Computed values

[r2SCAN+rVV10] CoZn23Cd8Te32 (P-42m, no. 111): mean atomic volume = 29.6 Å³ per atom
[DFT (r2SCAN)] InBiTeO6 (P-31c, no. 163): mean atomic volume = 13.8 Å³ per atom
[r2SCAN+rVV10] Pr2CuGe3 (Fmmm): mean atomic volume = 21.5 Å³ per atom
[DFT (r2SCAN)] ordered Ba0.5Sr0.5O (R-3m, no. 166): mean atomic volume = 19.1 Å³ per atom